DFT-r2SCAN gives a substitutional palladium impurity at the silicon site (Pd_Si) in low quartz (SiO2) (net spin moment: 1 μB for charge +1, 2 μB for charge 0) (remark: the spin is unsure; a lower state was found; from an extrapolated curve; such values missed their lab check) a relaxation energy (charge +1, from the geometry of charge 0) of 0.80 eV and a Huang Rhys factor (charge +1, from the geometry of charge 0) of 27.